Calculations on SrMgAgGe2 in I-4m2 with DFT-r2SCAN yield a product of resistivity and electron mean free path along the least favourable axis of 25.1 ×10⁻¹⁶ Ω m².

With DFT-r2SCAN, we obtain for BaAg2 in I41/amd, No. 141 a product of resistivity and electron mean free path along the least favourable axis of 31.5 ×10⁻¹⁶ Ω m².